## Na4Ga3Ge3O12(OH) [R3c], gap: HSE06, wavelength: 589, thickness: 500
r2SCAN with independent particles and HSE06's gap, at long wavelengths results
long-wave refractive index by independent particles: 1.57
long-wave birefringence by independent particles: 0.001

## Mg$_{2}$SeS [Pnma], gap: HSE06, wavelength: 589, thickness: 500
r2SCAN with independent particles and HSE06's gap, at long wavelengths results
long-wave refractive index by independent particles: 2.03
long-wave birefringence by independent particles: 0.016

## Li$_{3}$Ca$_{2}$PN$_{4}$ [P2$_{1}$], gap: HSE06, wavelength: 589, thickness: 500
r2SCAN with independent particles and HSE06's gap, at long wavelengths results
long-wave refractive index by independent particles: 2.08
long-wave birefringence by independent particles: 0.065

## strontium lead telluride SrPbTe$_{2}$ [I4$_{1}$/amd], gap: HSE06, wavelength: 589, thickness: 500
r2SCAN+rVV10 with independent particles and HSE06's gap, at long wavelengths results
long-wave refractive index by independent particles: 3.29
long-wave birefringence by independent particles: 0.386

## magnesium zinc oxide MgZnO$_{2}$ [I4$_{1}$/amd], gap: G0W0, wavelength: 589, thickness: 500
r2SCAN with independent particles and G0W0's gap, at long wavelengths results
long-wave refractive index by independent particles: 1.84
long-wave birefringence by independent particles: 0.023

## SrBON [R3c], gap: HSE06, wavelength: 589, thickness: 500
r2SCAN with independent particles and HSE06's gap, at long wavelengths results
long-wave refractive index by independent particles: 1.86
long-wave birefringence by independent particles: 0.107

## Ba$_{2}$LuSi$_{2}$O$_{2}$S$_{4}$F$_{3}$ [P4/mmm], gap: HSE06, wavelength: 589, thickness: 500
r2SCAN with independent particles and HSE06's gap, at long wavelengths results
long-wave refractive index by independent particles: 1.82
long-wave birefringence by independent particles: 0.017

## cadmium metaarsenate [P$\bar{3}$1m], gap: G0W0, wavelength: 589, thickness: 500
r2SCAN+rVV10 with independent particles and G0W0's gap, at long wavelengths results
long-wave refractive index by independent particles: 1.86
long-wave birefringence by independent particles: 0.047

## K$_{7}$La$_{5}$H$_{2}$O$_{10}$ [C2/m], gap: HSE06, wavelength: 589, thickness: 500
r2SCAN with independent particles and HSE06's gap, at long wavelengths results
long-wave refractive index by independent particles: 1.80
long-wave birefringence by independent particles: 0.077

## gold rhodium sulfide AuRhS$_{2}$ [R$\bar{3}$m], gap: HSE06, wavelength: 589, thickness: 500
r2SCAN+rVV10 with independent particles and HSE06's gap, at long wavelengths results
long-wave refractive index by independent particles: 3.27
long-wave birefringence by independent particles: 0.245

## nickel iron oxide Ni$_{19}$FeO$_{20}$ [C2/c], gap: HSE06, wavelength: 589, thickness: 500
r2SCAN+U with independent particles and HSE06's gap, at long wavelengths results
long-wave refractive index by independent particles: 2.24
long-wave birefringence by independent particles: 0.003

## copper gallium aluminum sulfide Cu$_{12}$Ga$_{5}$Al$_{7}$S$_{24}$ [P1], gap: HSE06, wavelength: 589, thickness: 500
r2SCAN with independent particles and HSE06's gap, at long wavelengths results
long-wave refractive index by independent particles: 2.44
long-wave birefringence by independent particles: 0.032

## post-titanite CaGe$_{2}$O$_{5}$, gap: HSE06, wavelength: 589, thickness: 500
r2SCAN with independent particles and HSE06's gap, at long wavelengths results
long-wave refractive index by independent particles: 1.85
long-wave birefringence by independent particles: 0.068

## orthorhombic perovskite ScVO$_{3}$, gap: HSE06, wavelength: 589, thickness: 500
r2SCAN with independent particles and HSE06's gap, at long wavelengths results
long-wave refractive index by independent particles: 2.46
long-wave birefringence by independent particles: 0.602

## Tl$_{2}$Ba$_{5}$Mn$_{5}$(SO$_{4}$)$_{12}$ [P2], gap: own, wavelength: 589, thickness: 500
r2SCAN+U with independent particles and r2SCAN+U's gap, at long wavelengths results
long-wave refractive index by independent particles: 1.71
long-wave birefringence by independent particles: 0.026

## strontium ruthenium hydride Sr$_{5}$Ru$_{3}$H$_{16}$ [R3m], gap: HSE06, wavelength: 589, thickness: 500
r2SCAN with independent particles and HSE06's gap, at long wavelengths results
long-wave refractive index by independent particles: 2.06
long-wave birefringence by independent particles: 0.004

## Si$_{5}$C$_{5}$H$_{2}$ [P3m1], gap: HSE06, wavelength: 589, thickness: 500
r2SCAN with independent particles and HSE06's gap, at long wavelengths results
long-wave refractive index by independent particles: 2.31
long-wave birefringence by independent particles: 0.030

## TlGa9(OH)10F20 [P-1], gap: G0W0, wavelength: 589, thickness: 500
r2SCAN with independent particles and G0W0's gap, at long wavelengths results
long-wave refractive index by independent particles: 1.52
long-wave birefringence by independent particles: 0.041

## rubidium vanadium selenide Rb$_{2}$VSe$_{3}$ [C2/m], gap: HSE06, wavelength: 589, thickness: 500
r2SCAN+rVV10 with independent particles and HSE06's gap, at long wavelengths results
long-wave refractive index by independent particles: 2.13
long-wave birefringence by independent particles: 0.265

## zinc-blende GaAs [F-43m], gap: G0W0, wavelength: 589, thickness: 500
r2SCAN with independent particles and G0W0's gap, at long wavelengths results
long-wave refractive index by independent particles: 3.22
long-wave birefringence by independent particles: 0.000
experiment: refractive index 3.3 (below the gap)

## ZnB4O7 [Cmcm], gap: G0W0, wavelength: 193, thickness: 500
r2SCAN with independent particles and G0W0's gap, at long wavelengths results
long-wave refractive index by independent particles: 1.68
long-wave birefringence by independent particles: 0.021

## normal spinel magnesium orthostannate, gap: HSE06, wavelength: 589, thickness: 500
r2SCAN with independent particles and HSE06's gap, at long wavelengths results
long-wave refractive index by independent particles: 1.82
long-wave birefringence by independent particles: 0.000

## barium cadmium oxide Ba$_{2}$Cd$_{3}$O$_{5}$ [C2/m], gap: HSE06, wavelength: 589, thickness: 500
r2SCAN with independent particles and HSE06's gap, at long wavelengths results
long-wave refractive index by independent particles: 2.10
long-wave birefringence by independent particles: 0.047

## lithium borocarbide [P6$_{3}$/mmc], gap: HSE06, wavelength: 589, thickness: 500
r2SCAN with independent particles and HSE06's gap, at long wavelengths results
long-wave refractive index by independent particles: 3.05
long-wave birefringence by independent particles: 0.459